Task: estimate the DFT (r2SCAN) result for the Mg-Pt-Zn compound Mg$_3$Pt$_4$Zn [I4/mmm, no. 139].
Answer: lattice constant a 4.139 Å and lattice constant c 14.09 Å

Q: What does DFT (r2SCAN) give for Lu substituting for La in SrLaAuIn [F-43m] (1 in 8)?
A: The lattice constant a is 7.762 Å, the mean distance from the doped site to its 8 nearest neighbours is 3.120 Å and the change in volume per atom is -1.186 %.

Task: estimate the DFT (PBEsol) result for the Mn-Zn-Ga compound Mn$_2$ZnGa [Fm-3m, no. 225].
Answer: lattice constant a 5.839 Å

Task: estimate the DFT (r2SCAN) result for the In$_{\mathrm{Au}}$ defect in Ca-Au-Zn compound CaAuZn$_3$ [C2/c, no. 15] (1 in 6).
Answer: lattice constant a 5.913 Å, lattice constant b 11.24 Å, lattice constant c 5.860 Å, mean distance from the doped site to its 5 nearest neighbours 2.686 Å and change in volume per atom 1.419 %

Q: What does DFT (r2SCAN) give for the Ga$_{\mathrm{Al}}$ defect (next to 4 P) in Al$_4$P$_3$As [P-4m2, no. 115] (1 in 16)?
A: The lattice constant a is 3.909 Å, the lattice constant c is 11.04 Å, the mean distance from the doped site to its 4 nearest neighbours is 2.379 Å and the change in volume per atom is -0.073 %.

Task: estimate the DFT (r2SCAN) result for the Sb$_{\mathrm{Ta}}$ defect in Ta-Co compound Ta$_2$Co [I4/mcm, no. 140] (1 in 16).
Answer: lattice constant a 6.096 Å, lattice constant c 4.973 Å, mean distance from the doped site to its 15 nearest neighbours 3.009 Å and change in volume per atom 0.704 %

Q: What does DFT (r2SCAN) give for Nb6WRh [I4/mmm]?
A: The lattice constant a is 4.583 Å, the lattice constant c is 13.07 Å, the density is 10.21 g/cm³, the mean distance to the nearest neighbour is 2.801 Å and the shortest distance between two atoms is 2.798 Å.

Task: estimate the DFT (r2SCAN) result for the Mg-La-Pd-In compound MgLaPd$_4$In$_2$ [R-3m, no. 166].
Answer: lattice constant a 4.552 Å, lattice constant c 26.15 Å, density 8.689 g/cm³, mean distance to the nearest neighbour 2.755 Å and shortest distance between two atoms 2.619 Å

Q: What does DFT (r2SCAN) give for the Ge$_{\mathrm{Sn}}$ defect in Sc-Sn compound Sc$_5$Sn$_3$ [P6$_3$/mcm, no. 193] (8.33% Ge)?
A: The lattice constant a is 8.385 Å, the lattice constant c is 6.081 Å, the mean distance from the doped site to its 11 nearest neighbours is 3.085 Å and the change in volume per atom is -1.152 %.

Q: What does DFT (r2SCAN) give for Y$_8$PtP$_3$Te$_4$ [R-3m, no. 166]?
A: The lattice constant a is 8.331 Å and the lattice constant c is 21.05 Å.

Q: What does DFT (PBEsol) give for the Ir-Ni compound Ir$_5$Ni [Pm, no. 6]?
A: The lattice constant a is 2.710 Å, the lattice constant b is 4.341 Å, the lattice constant c is 7.075 Å, the density is 20.73 g/cm³, the mean distance to the nearest neighbour is 2.637 Å and the mean distance from Ni to its 12 nearest neighbours is 2.661 Å.

Task: estimate the DFT (r2SCAN) result for Ba6NiCu [P-31c].
Answer: lattice constant a 7.848 Å, lattice constant c 15.08 Å, density 3.908 g/cm³, mean distance to the nearest neighbour 3.132 Å and shortest distance between two atoms 3.113 Å